Simulation summary

Calculations on KRb3Sr4Bi2As2 [Imm2] with DFT-r2SCAN yield a calculated E_g of 1.14 eV.